Formula; Symmetry; Method; Result
Cr1 F5 Hg1; C2/c; r²SCAN+U; "density 5.87 g/cm³; energy above competing phases 32 meV/atom"
B2 GdAg; -; DFT (r2SCAN); "density 8.99 g/cm³; energy above competing phases -40 meV/atom; cohesive energy 3.71 eV/atom; states at Fermi level 0.57 per eV per atom"
Hf4Os2Ir5Ge6; I4/mmm; DFT (r2SCAN); "density 15.27 g/cm³; energy above competing phases 6 meV/atom; cohesive energy 6.61 eV/atom; states at Fermi level 0.61 per eV per atom"
Au1 Fe2 Ni1 Pd4; P4/mmm; DFT (r2SCAN); "density 11.61 g/cm³; energy above competing phases 38 meV/atom; cohesive energy 4.34 eV/atom; states at Fermi level 0.58 per eV per atom"
Ba1 Cd2 Tl2; I4/mmm; DFT (r2SCAN); "density 8.46 g/cm³; energy above competing phases 6 meV/atom; cohesive energy 2.01 eV/atom; states at Fermi level 0.39 per eV per atom"
Co4 K3 O8; P4mm; r²SCAN+U; "density 3.52 g/cm³; energy above competing phases 126 meV/atom; states at Fermi level 0.25 per eV per atom"
Eu4NiPt3; Pmm2; DFT (r2SCAN); "density 10.84 g/cm³; cohesive energy 4.62 eV/atom; states at Fermi level 1.23 per eV per atom"
Cs2NaP7; P1; DFT (r2SCAN); "density 2.73 g/cm³; energy above competing phases 37 meV/atom; cohesive energy 3.10 eV/atom"